Crystal, Case, Functional, Remark, Electronic reaction energy [eV], Reaction free energy with each gas at 1 bar (200 °C) [eV], Reaction free energy with each gas at 1 bar (300 °C) [eV], Reaction free energy with each gas at 1 bar (400 °C) [eV]
the reaction TiCl4(g) + 5/2 SiH4(g) → TiSi2(s) + 1/2 SiCl2(g) + 7/2 H2(g) + 3 HCl(g), -, RPBE//rev-vdW-DF2, "this method missed its lab check, putting depositions too far uphill", 3.06, 1.00, 0.61, 0.20
reaction Ir(CH2CHCH2)3(g) + 21/2 O2(g) → Ir(s) + 9 CO2(g) + 9/2 H2(g) + 3 H2O(g), -, rev-vdW-DF2, "this method missed its lab check, putting depositions too far uphill", -43.84, -47.05, -47.62, -48.20
reaction WOF4(g) + 4 SiH3CH3(g) → WSi2(s) + 2 SiF2(g) + CO(g) + 15/2 H2(g) + 3 CH3(g), -, rev-vdW-DF2, "this method missed its lab check, putting depositions too far uphill", 7.69, 1.64, 0.57, -0.51
the reaction MoI4(g) + 9 SiH2Cl2(g) → MoSi2(s) + SiI4(g) + 6 SiHCl3(g) + 6 H2(g), -, r2SCAN+rVV10//rev-vdW-DF2, "this method missed its lab check, putting depositions too far uphill", -3.49, -4.54, -4.71, -4.90
reaction 3 RhCl(PF3)2(g) + 11/2 SiH3N(CH3)2(g) → Rh3Si4(s) + 6 PF3(g) + 11/2 CH3NCH2(g) + 3/2 SiCl2(g) + 11 H2(g), -, rev-vdW-DF2, "this method missed its lab check, putting depositions too far uphill", 1.88, -9.28, -11.25, -13.22
"reaction of 1 mol of MoCl₅ gas with 5/6 mol of B₂H₆ gas yielding 1 mol of solid Mo, 5/3 mol of BCl₃ gas and 5/2 mol of H₂ gas", -, RPBE//rev-vdW-DF2, "this method missed its lab check, putting depositions too far uphill", -1.46, -2.99, -3.24, -3.50
the reaction Pt(CH3)2(CO)2(g) + 2 SiH3Cl(g) → PtSi(s) + SiCl2(g) + 2 CO(g) + 3 H2(g) + 2 CH3(g), -, RPBE//rev-vdW-DF2, "this method missed its lab check, putting depositions too far uphill", 4.04, 0.50, -0.14, -0.78
reaction Co(iPr-dad)2(g) + SiH4(g) → CoSi(s) + 2 CH3CH(CH3)NCCHNC(CH3)CH3(g) + 4 H2(g), "iPr-dad: 1,4-diisopropyl-1,4-diazabutadiene", RPBE//rev-vdW-DF2, "this method missed its lab check, putting depositions too far uphill", 1.33, -2.15, -2.75, -3.37
reaction TaCl5(g) + 9 SiH3Cl(g) → TaSi2(s) + 7 SiH2Cl2(g) + 13/2 H2(g), -, r2SCAN+rVV10//rev-vdW-DF2, "this method missed its lab check, putting depositions too far uphill", -2.18, -3.92, -4.25, -4.59
reaction 31/2 [NiCl2]2(g) + 55/4 SiH4(g) → Ni31Si12(s) + 7/4 SiCl4(g) + 55 HCl(g), -, r2SCAN+rVV10//rev-vdW-DF2, "this method missed its lab check, putting depositions too far uphill", -44.29, -55.81, -58.10, -60.44
"reaction of 1 mol of RuF₅ gas with 5/2 mol of SiH(CH₃)₃ gas yielding 1 mol of solid Ru, 5/2 mol of SiF(CH₃)₃ gas and 5/2 mol of HF gas", -, RPBE//rev-vdW-DF2, "this method missed its lab check, putting depositions too far uphill", -7.27, -7.93, -8.09, -8.26
reaction Rh(acac)3(g) + 9 O2(g) → Rh(s) + 9 CO2(g) + 6 CO(g) + 21/2 H2(g), acac: acetylacetonate, r2SCAN+rVV10//rev-vdW-DF2, "this method missed its lab check, putting depositions too far uphill", -24.01, -36.11, -38.17, -40.24